First-principles data

Formula & System & Method & Remark & Result \\
\hline
clean Ru(0001) & dichlorobis(cyclopentadienyl)hafnium adsorbed, lateral cell area: 1.01 nm² & transition-state theory on r²SCAN+rVV10 & - & k$_B$ T² d ln k$_{des}$/dT for molecular desorption at 250 °C 2.08 eV; log10 of the prefactor of molecular desorption in s⁻¹ at 250 °C 18.2; log10 of the first-order rate constant for molecular desorption in s⁻¹ at 150 °C -6.6; log10 of the first-order rate constant for molecular desorption in s⁻¹ at 250 °C -1.8; log10 of the first-order rate constant for molecular desorption in s⁻¹ at 350 °C 1.4; log10 of the first-order rate constant for molecular desorption in s⁻¹ at 450 °C 3.7 \\
planar-constrained hexagonal h-AlN with 25% of the cations replaced by Sc & ε$_{xx}$ = ε$_{yy}$ = +3% referred to the wurtzite phase's (0001) plane, one SQS realization, Al$_{36}$Sc$_{12}$N$_{48}$ & DFT-PBEsol & not checked against measurements & lattice parameter a 3.323 angstrom; cell parameter c 4.324 angstrom \\
AlEt3 adsorbed on hydroxylated monoclinic HfO2(-111), with 2.3 terminal OH, 2.3 bridging OH and 2.3 H2O per nm² & coverage 0.76 per nm², intact & r²SCAN+rVV10 & a bond of the surface opens & E$_{def}$,surf 0.77 eV; deformation energy of the adsorbate 0.56 eV; interaction energy between the deformed adsorbate and the deformed surface -3.24 eV; nonlocal correlation contribution to the adsorption energy (dispersion) -0.56 eV \\
the reaction MoO2Br2* → MoO2Br* + Br* on Mo(110) precovered with 5.3 Br per nm² & 1.12 nm² cell & harmonic transition-state theory on optB88-vdW//rev-vdW-DF2 & the same calculation in rev-vdW-DF2 missed its lab check on clean surfaces' barriers; the barrier may be too high, as the path starts above the reactants' lowest state; the layer rearranges into a higher form than its reference, and a lower one may exist; may be too fast, as any rise to the separated fragments isn't counted & log10(s$_r$) at 300 °C, with s$_r$ the reactive sticking coefficient without blocking by the layer 0.0 \\
lithium- and silicon-codoped wurtzite GaN, with 2.08% and 4.17% of cation sites occupied, respectively & zero pressure, one Ga$_{45}$Si$_2$LiN$_{48}$ SQS & DFT-HSE06 & not checked against measurements & lattice parameter a 3.175 angstrom; cell parameter c 5.160 angstrom \\
dissociation of adsorbed C$_2$H$_5$ into adsorbed CH$_3$CH and H on Cu(111) & - & harmonic transition-state theory on r²SCAN+rVV10//rev-vdW-DF2 & the same calculation in rev-vdW-DF2 missed its lab check on barriers & log10 of the rate constant of the forward reaction in s⁻¹ at 200 °C 2.6; log10 of the rate constant of the forward reaction in s⁻¹ at 300 °C 4.4; log10 of the rate constant of the forward reaction in s⁻¹ at 400 °C 5.6; log10 of the site-normalized backward rate constant in s⁻¹ at unit coverages, 300 °C 8.3 \\
isolated neutral Cr–Ni atom pair & lowest state found, impact parameter b = 0, vs. E$_{cm}$ & scalar-relativistic r²SCAN & not checked against measurements & apsis of the collision at 1000 eV 0.516 angstrom; apsis of the collision at 3000 eV 0.3596 angstrom \\
surface decomposition of NbBr$_4$* to NbBr$_3$* + Br* on the Si termination of NbSi$_2$(10-12) & - & optB88-vdW//rev-vdW-DF2 & this method puts whole depositions too far uphill; the surface itself rearranges & ΔE$_r$ (each adsorbed species calculated separately) -0.65 eV \\
AlCl3 adsorbed on TiN(111), with a full layer of F in the places of the next N & coverage 1.08 per nm², intact & rev-vdW-DF2 & not checked against measurements; an idealized termination; at best metastable, as a reacted form is lower in r2SCAN+rVV10 & ΔE$_{ads}$ relative to ½ Al$_2$Cl$_6$(g) 0.06 eV \\
amorphous SiO2 with 4.1 OH per nm² & bis(ethylcyclopentadienyl)ruthenium adsorbed on a full inhibitor layer of (3-aminopropyl)triethoxysilane (bound by APTES + H* → SiC7H18NO2* + C2H6O; 1.4 per nm²), less one molecule per cell,, 1.45 nm² cell & transition-state theory on r²SCAN+rVV10 & not checked against measurements; one patch of a glass that a learned potential made; the slab has a lower form; with estimated vibrations & k$_B$ T² d ln k$_{des}$/dT for molecular desorption at 250 °C 1.09 eV; log10 of the prefactor of molecular desorption in s⁻¹ at 250 °C 18.2; log10 of the first-order rate constant for molecular desorption in s⁻¹ at 150 °C 5.2; log10 of the first-order rate constant for molecular desorption in s⁻¹ at 250 °C 7.7; log10 of the first-order rate constant for molecular desorption in s⁻¹ at 350 °C 9.4 \\
gaseous Fe(NO)2 & name: dinitrosyliron & ωB97M-V//ωB97X-D3(BJ) & spin-contaminated; a species has a lower electronic state than the one used; the ion may have a lower form & Fe 3d contribution to the orbital occupied by the extra electron at the optimized anion geometry 62 %; Fe 4s contribution to the orbital occupied by the extra electron at the optimized anion geometry 33 %; excess-electron orbital RMS radius (optimised anion) 1.4 angstrom \\
gas-phase reaction AlH2(NHMe) → AlH3 + HN=CH2 & - & PBE0-D3(BJ) & not checked against measurements; the saddle lies below the separated products & one-step enthalpic barrier at 298 K 156.8 kJ mol⁻¹; entropy of activation at 298 K and 1 bar (one step) -6 J/(mol K) \\
reaction 2 Ru(CO)5(g) + 3/2 Si2H6(g) → Ru2Si3(s) + 10 CO(g) + 9/2 H2(g) & - & RPBE//rev-vdW-DF2 & this method missed its lab check, putting depositions too far uphill & ΔE$_{el}$ for the reaction 3.19 eV; free energy of reaction, ΔG$_r$, at 200 °C and a partial pressure of 1 bar for each gas -4.12 eV; free energy of reaction, ΔG$_r$, at 300 °C and a partial pressure of 1 bar for each gas -5.50 eV; free energy of reaction, ΔG$_r$, at 400 °C and a partial pressure of 1 bar for each gas -6.86 eV \\
amorphous Si3N4 with 4.3 NH2 and 4.3 NH per nm² & reaction C4H7O2* + H* → nPrCOOH at a full inhibitor layer of butanoic acid (bound by nPrCOOH + NH2* → C4H7O2* + NH3; 4.3 per nm²), 1.16 nm² cell & optB88-vdW//r²SCAN+rVV10 & r2SCAN+rVV10 missed its lab check on layers' densities and losses; a higher saddle may lie on the way; its edge-sharing tetrahedra may be unusually reactive; one patch of a glass that a learned potential made; the slab has a lower form & energy barrier to reaction 2.67 eV \\
cubic BP & $\mathrm{Al_{i}}$ defect & r²SCAN with HSE06 band edges & a lower state may be missing; an unsure finite-size correction; such peaks were too low in GaN & emission peak energy for radiative electron capture in charge state +3 1.15 eV \\
reaction Co(tmeda)Cl* → CoCl* + tmeda* on Co/Si-terminated CoSi(100) precovered with 15.4 Si per nm² & 1.56 nm² cell, tmeda: tetramethylethylenediamine & rev-vdW-DF2 & this method missed its lab check on clean surfaces' barriers; the surface itself rearranges; the layer rearranges into a higher form than its reference, and a lower one may exist; an adsorbed state may be short-lived; the saddle has no imaginary mode on a rigid slab; the layer is metastable; a lower path, on which other bonds change too, may exist; DFT didn't follow the whole path; the saddle is mainly another motion than the bond's breaking & reverse reaction barrier with respect to separately adsorbed products 0.87 eV \\